{"compound": "the reaction Hf(NH2)Br4* → HfBr4* + NH2* on Hf/N-terminated HfN(100)", "method": "harmonic transition-state theory on RPBE//rev-vdW-DF2", "log10 of the forward rate constant in s⁻¹ (200 °C)": 0.9, "log10 of the forward rate constant in s⁻¹ (300 °C)": 2.9, "log10 of the forward rate constant in s⁻¹ (400 °C)": 4.4, "log10 of the backward rate constant in s⁻¹ (300 °C, per site at unit coverages)": 6.0}
{"compound": "reaction SiCH3* → CH3* + Si* on Si-terminated NiSi2(111) precovered with 5.2 CH3 per nm²", "system": "1.15 nm² cell", "method": "harmonic transition-state theory on r2SCAN+rVV10//rev-vdW-DF2", "remark": "the same calculation in rev-vdW-DF2 missed its lab check on clean surfaces' barriers", "log10 of the forward rate constant in s⁻¹ (200 °C)": 0.4, "log10 of the forward rate constant in s⁻¹ (300 °C)": 2.5, "log10 of the forward rate constant in s⁻¹ (400 °C)": 4.1, "log10 of the backward rate constant in s⁻¹ (300 °C, per site at unit coverages)": 1.6}
{"compound": "surface reaction CH3NCH* → CH2NCH* + H* over η2-CuAl(001) (Al/Cu termination, b < c < a setting)", "method": "harmonic transition-state theory on optB88-vdW//rev-vdW-DF2", "remark": "the same calculation in rev-vdW-DF2 missed its lab check on barriers; the barrier may be too low, as DFT didn't follow the whole path", "log10 of the forward rate constant in s⁻¹ (200 °C)": 2.2, "log10 of the forward rate constant in s⁻¹ (300 °C)": 4.0, "log10 of the forward rate constant in s⁻¹ (400 °C)": 5.2, "log10 of the backward rate constant in s⁻¹ (300 °C, per site at unit coverages)": 6.3}
{"compound": "CH3CH2OH* dissociation into CH2CH2OH* + H* on the Rh(111) surface at an acac coverage of 1.9 nm⁻²", "system": "1.57 nm² cell, acac: acetylacetonate", "method": "harmonic transition-state theory on optB88-vdW//rev-vdW-DF2", "remark": "the same calculation in rev-vdW-DF2 missed its lab check on clean surfaces' barriers", "log10 of the forward rate constant in s⁻¹ (200 °C)": 4.4, "log10 of the forward rate constant in s⁻¹ (300 °C)": 5.7, "log10 of the forward rate constant in s⁻¹ (400 °C)": 6.6, "log10 of the backward rate constant in s⁻¹ (300 °C, per site at unit coverages)": 6.4}
{"compound": "reaction HfCp2Cl2* → HfCpCl2* + (Cp)* on Si-terminated HfSi(210) (axes b < c < a)", "method": "harmonic transition-state theory on r2SCAN+rVV10//rev-vdW-DF2", "remark": "the same calculation in rev-vdW-DF2 missed its lab check on barriers; DFT didn't follow the whole path", "log10 of the forward rate constant in s⁻¹ (200 °C)": 3.1, "log10 of the forward rate constant in s⁻¹ (300 °C)": 4.8, "log10 of the forward rate constant in s⁻¹ (400 °C)": 6.1, "log10 of the backward rate constant in s⁻¹ (300 °C, per site at unit coverages)": -2.4, "log10 of the reaction probability per collision from the gas (300 °C)": 0.0}
{"compound": "reaction Mo((CH3)3CN)2(N(CH3)2)* → Mo((CH3)3CN)2* + N(CH3)2* on Mo/Si-terminated tetragonal MoSi2(110)", "method": "harmonic transition-state theory on RPBE//rev-vdW-DF2", "log10 of the forward rate constant in s⁻¹ (200 °C)": 7.6, "log10 of the forward rate constant in s⁻¹ (300 °C)": 8.6, "log10 of the forward rate constant in s⁻¹ (400 °C)": 9.3, "log10 of the backward rate constant in s⁻¹ (300 °C, per site at unit coverages)": 3.7}
{"compound": "reaction Ru(acac)2(CO)2* → Ru(acac)(CO)2* + acac* on Ru(10-15) precovered with 1.2 acac per nm²", "system": "1.69 nm² cell, acac: acetylacetonate", "method": "harmonic transition-state theory on r2SCAN+rVV10//rev-vdW-DF2", "remark": "the same calculation in rev-vdW-DF2 missed its lab check on clean surfaces' barriers; DFT didn't follow the whole path; may be too fast, as any rise to the separated fragments isn't counted", "log10 of the forward rate constant in s⁻¹ (200 °C)": 6.7, "log10 of the forward rate constant in s⁻¹ (300 °C)": 8.0, "log10 of the forward rate constant in s⁻¹ (400 °C)": 9.0, "log10 of the reaction probability per collision from the gas (300 °C, if the layer doesn't block it)": 0.0}
{"compound": "CH2NH(a) → CH2N(a) + H(a) on RuAl(110)-Al/Ru", "method": "harmonic transition-state theory on rev-vdW-DF2", "remark": "this method missed its lab check on barriers", "log10 of the forward rate constant in s⁻¹ (200 °C)": 7.6, "log10 of the forward rate constant in s⁻¹ (300 °C)": 8.6, "log10 of the forward rate constant in s⁻¹ (400 °C)": 9.3, "log10 of the backward rate constant in s⁻¹ (300 °C, per site at unit coverages)": 2.7, "log10 of the reaction probability per collision from the gas (300 °C)": 0.0}
{"compound": "breakup of surface-bound Mo(CH2CHCH2)4 into adsorbed Mo(CH2CHCH2)3 and CH2CHCH2 fragments on the (110) face of molybdenum already carrying 9.1 NH per square nanometer", "system": "1.75 nm² cell", "method": "harmonic transition-state theory on rev-vdW-DF2", "remark": "this method missed its lab check on clean surfaces' barriers; the layer rearranges into a higher form than its reference, and a lower one may exist; the layer has a lower arrangement that the search missed; may be too fast, as any rise to the separated fragments isn't counted", "log10 of the forward rate constant in s⁻¹ (200 °C)": 6.7, "log10 of the forward rate constant in s⁻¹ (300 °C)": 7.9, "log10 of the forward rate constant in s⁻¹ (400 °C)": 8.8}
{"compound": "the reaction Ir(C2H4)2(Cp)* + O* → Ir(C2H4)2* + cyclo[CH(O)CHCHCHCH]* on Ir(211)", "method": "harmonic transition-state theory on r2SCAN+rVV10//rev-vdW-DF2", "remark": "the same calculation in rev-vdW-DF2 missed its lab check on barriers; an adsorbate's ring lies on the surface, and has nearly left its metal; the barrier may be far too high, as the path may not begin at the reactant's lowest pose; only an estimate, as no saddle converged", "log10 of the forward rate constant in s⁻¹ (200 °C, per site at unit coverages)": -13.8, "log10 of the forward rate constant in s⁻¹ (300 °C, per site at unit coverages)": -8.9, "log10 of the forward rate constant in s⁻¹ (400 °C, per site at unit coverages)": -5.5}
{"compound": "reaction SiCl2OCH3* → SiClOCH3* + Cl* on Si-terminated ZrSi2(021) (axes c < a < b)", "method": "harmonic transition-state theory on r2SCAN+rVV10//rev-vdW-DF2", "remark": "the same calculation in rev-vdW-DF2 missed its lab check on barriers", "log10 of the forward rate constant in s⁻¹ (200 °C)": 1.9, "log10 of the forward rate constant in s⁻¹ (300 °C)": 3.8, "log10 of the forward rate constant in s⁻¹ (400 °C)": 5.1, "log10 of the backward rate constant in s⁻¹ (300 °C, per site at unit coverages)": 0.0}
{"compound": "reaction Al(CH3)2Cl* → Al(CH3)Cl* + CH3* on the Al/Co termination of CoAl(110) precovered by PF3 at 3.3 per nm²", "system": "0.91 nm² cell", "method": "harmonic transition-state theory on RPBE//rev-vdW-DF2", "remark": "an adsorbate has partly split; may be too fast, as any rise to the separated fragments isn't counted; the reactant is unbound in this method, so this means little", "log10 of the forward rate constant in s⁻¹ (200 °C)": 10.4, "log10 of the forward rate constant in s⁻¹ (300 °C)": 10.7, "log10 of the forward rate constant in s⁻¹ (400 °C)": 10.9}
{"compound": "bromine loss from adsorbed SiBrN(CH3)2 (SiBrN(CH3)2* → SiN(CH3)2* + Br*) on the Si/Ti-terminated C54-TiSi2(131) slab with bulk axes a < b < c", "method": "harmonic transition-state theory on optB88-vdW//rev-vdW-DF2", "remark": "the same calculation in rev-vdW-DF2 missed its lab check on barriers; a pose with a barely broken bond is lower; an earlier saddle may be higher", "log10 of the forward rate constant in s⁻¹ (200 °C)": 11.6, "log10 of the forward rate constant in s⁻¹ (300 °C)": 12.1, "log10 of the forward rate constant in s⁻¹ (400 °C)": 12.4}
{"compound": "decomposition of NbBr5* to NbBr4* + Br* over silicon-terminated NbSi2(10-12) with preadsorbed iodine (5.2 atoms/nm²)", "system": "1.53 nm² cell", "method": "harmonic transition-state theory on RPBE//rev-vdW-DF2", "remark": "an adsorbed state may be short-lived; the saddle has no imaginary mode on a rigid slab; the surface itself rearranges; the layer rearranges into a higher form than its reference, and a lower one may exist; may be too fast, as any rise to the separated fragments isn't counted; the reactant is unbound in this method, so this means little", "log10 of the forward rate constant in s⁻¹ (200 °C)": -21.0, "log10 of the forward rate constant in s⁻¹ (300 °C)": -15.5, "log10 of the forward rate constant in s⁻¹ (400 °C)": -11.7}
{"compound": "reaction (Cp)* → cyclo[CCHCHCHCH]* + H* on Al-terminated D023-ZrAl3(110)", "method": "harmonic transition-state theory on optB88-vdW//rev-vdW-DF2", "remark": "the same calculation in rev-vdW-DF2 missed its lab check on barriers", "log10 of the forward rate constant in s⁻¹ (200 °C)": 0.5, "log10 of the forward rate constant in s⁻¹ (300 °C)": 2.7, "log10 of the forward rate constant in s⁻¹ (400 °C)": 4.2, "log10 of the backward rate constant in s⁻¹ (300 °C, per site at unit coverages)": 3.8}
{"compound": "the reaction CH3N(CH)CH3* → N(CH3)2* + CH* on Al/Cu-terminated θ-CuAl2(101)", "method": "harmonic transition-state theory on rev-vdW-DF2", "remark": "this method missed its lab check on barriers", "log10 of the forward rate constant in s⁻¹ (200 °C)": 4.9, "log10 of the forward rate constant in s⁻¹ (300 °C)": 6.5, "log10 of the forward rate constant in s⁻¹ (400 °C)": 7.6, "log10 of the backward rate constant in s⁻¹ (300 °C, per site at unit coverages)": 0.7}
{"compound": "dissociation of adsorbed CH3CHCH2 into adsorbed CH2CHCH2 and adsorbed H on the Si-terminated (011) surface of PtSi (b < a < c setting) precovered with 15.8 Si per nm²", "system": "1.58 nm² cell", "method": "harmonic transition-state theory on r2SCAN+rVV10//rev-vdW-DF2", "remark": "the same calculation in rev-vdW-DF2 missed its lab check on clean surfaces' barriers; the surface itself rearranges; the barrier may be too high, as the path starts above the reactants' lowest state; the search may have missed a lower arrangement of the layer", "log10 of the forward rate constant in s⁻¹ (200 °C)": -7.4, "log10 of the forward rate constant in s⁻¹ (300 °C)": -3.7, "log10 of the forward rate constant in s⁻¹ (400 °C)": -1.1}
{"compound": "reaction Al(dmap)Cl2* → Al(dmap)Cl* + Cl* on Al-terminated Ni2Al3(10-11)", "system": "dmap: 1-dimethylamino-2-propoxide", "method": "harmonic transition-state theory on rev-vdW-DF2", "remark": "this method missed its lab check on barriers", "log10 of the forward rate constant in s⁻¹ (200 °C)": 12.1, "log10 of the forward rate constant in s⁻¹ (300 °C)": 12.2, "log10 of the forward rate constant in s⁻¹ (400 °C)": 12.2, "log10 of the backward rate constant in s⁻¹ (300 °C, per site at unit coverages)": 8.4, "log10 of the reaction probability per collision from the gas (300 °C)": 0.0}
{"compound": "reaction Co(acac)2* → Co(acac)* + acac* on Co/Si-terminated CoSi(100) precovered with 1.9 acac per nm²", "system": "1.56 nm² cell, acac: acetylacetonate", "method": "harmonic transition-state theory on optB88-vdW//rev-vdW-DF2", "remark": "the same calculation in rev-vdW-DF2 missed its lab check on clean surfaces' barriers; a lower path may have been missed; only an estimate, as no saddle converged; may be too fast, as any rise to the separated fragments isn't counted", "log10 of the forward rate constant in s⁻¹ (200 °C)": -13.3, "log10 of the forward rate constant in s⁻¹ (300 °C)": -8.9, "log10 of the forward rate constant in s⁻¹ (400 °C)": -5.8, "log10 of the reaction probability per collision from the gas (300 °C, if the layer doesn't block it)": -17.0}
{"compound": "reaction NiCp(NO)* → Ni(cyclo[CCHCHCHCH])(NO)* + H* on Ni/Si-terminated NiSi(111) precovered with 7.8 Ni per nm²", "system": "1.16 nm² cell", "method": "harmonic transition-state theory on optB88-vdW//rev-vdW-DF2", "remark": "the same calculation in rev-vdW-DF2 missed its lab check on clean surfaces' barriers; may be too fast, as any rise to the separated fragments isn't counted", "log10 of the forward rate constant in s⁻¹ (200 °C)": 5.0, "log10 of the forward rate constant in s⁻¹ (300 °C)": 6.3, "log10 of the forward rate constant in s⁻¹ (400 °C)": 7.2, "log10 of the reaction probability per collision from the gas (300 °C)": 0.0}
{"compound": "reaction Ni(tmeda)(CH3)Cl* + H* → Ni(tmeda)Cl* + CH4* on Al-terminated NiAl(100)", "system": "tmeda: tetramethylethylenediamine", "method": "harmonic transition-state theory on optB88-vdW//rev-vdW-DF2", "remark": "the same calculation in rev-vdW-DF2 missed its lab check on barriers; a bond is so stretched that an adsorbate may be little more than its pieces", "log10 of the forward rate constant in s⁻¹ (200 °C, per site at unit coverages)": -1.5, "log10 of the forward rate constant in s⁻¹ (300 °C, per site at unit coverages)": 0.8, "log10 of the forward rate constant in s⁻¹ (400 °C, per site at unit coverages)": 2.3}
{"compound": "bond scission of adsorbed CH2CHCHO that gives CH2CHCO* and H* on nickel (111)", "method": "harmonic transition-state theory on rev-vdW-DF2", "remark": "this method missed its lab check on barriers", "log10 of the forward rate constant in s⁻¹ (200 °C)": 9.4, "log10 of the forward rate constant in s⁻¹ (300 °C)": 10.1, "log10 of the forward rate constant in s⁻¹ (400 °C)": 10.6, "log10 of the backward rate constant in s⁻¹ (300 °C, per site at unit coverages)": 8.5, "log10 of the reaction probability per collision from the gas (300 °C)": 0.0}
{"compound": "bond scission of adsorbed CH2NH2 that gives CH2NH* and H* on platinum (111)", "method": "harmonic transition-state theory on rev-vdW-DF2", "remark": "this method missed its lab check on barriers", "log10 of the forward rate constant in s⁻¹ (200 °C)": 1.5, "log10 of the forward rate constant in s⁻¹ (300 °C)": 3.5, "log10 of the forward rate constant in s⁻¹ (400 °C)": 4.9, "log10 of the backward rate constant in s⁻¹ (300 °C, per site at unit coverages)": 5.6}
{"compound": "decomposition of adsorbed AlCp(N(CH3)2)2 to adsorbed AlCp(N(CH3)2) and adsorbed N(CH3)2 on the Al/Ir-terminated (110) surface of IrAl", "method": "harmonic transition-state theory on RPBE//rev-vdW-DF2", "remark": "an adsorbate's ring lies on the surface, and has nearly left its metal", "log10 of the forward rate constant in s⁻¹ (200 °C)": 2.0, "log10 of the forward rate constant in s⁻¹ (300 °C)": 4.0, "log10 of the forward rate constant in s⁻¹ (400 °C)": 5.4, "log10 of the backward rate constant in s⁻¹ (300 °C, per site at unit coverages)": 2.5}
{"compound": "SiH2I(a) → SiHI(a) + H(a) on CoSi2(110)-Co/Si", "method": "harmonic transition-state theory on optB88-vdW//rev-vdW-DF2", "remark": "the same calculation in rev-vdW-DF2 missed its lab check on barriers", "log10 of the forward rate constant in s⁻¹ (200 °C)": 11.3, "log10 of the forward rate constant in s⁻¹ (300 °C)": 11.5, "log10 of the forward rate constant in s⁻¹ (400 °C)": 11.7, "log10 of the backward rate constant in s⁻¹ (300 °C, per site at unit coverages)": 12.3}